| Crystal | Space group | Case | Method | Softest optical mode frequency at q = 0 (negative if unstable) [cm^-1] |
|---|---|---|---|---|
| LaHfCu2 | P4/mmm | - | DFT-PBEsol | 64.58 |
| HgHf2Ti | P4/mmm | lattice fixed to that of MgHf2Ti | PET-MAD-S 1.6 (machine-learned potential) | 62.11 |